r2SCAN predicts that Ti substituting for Si at the (101) twin boundary in C54 TiSi2 (solute loading 1.24 atoms nm⁻², a the shortest axis, c the longest) (remark: not checked against measurements) has a segregation energy at the most favourable site relative to the corresponding bulk TiSi2 site, negative if bound of -0.68 eV.